Calculated properties

formula & symmetry & functional & calculated band gap [eV] \\
\hline
chalcopyrite MgSiSb2 & - & HSE06 & 1.4 \\
Pb16MgZn3Ti4Nb8O48 & Cm, #8 & HSE06 & 3.1 \\
ScIn3Se6 & R3, #146 & HSE06 & 1.2 \\
Ba4In2Te2Se5 & P4/mbm, #127 & HSE06 & 2.7 \\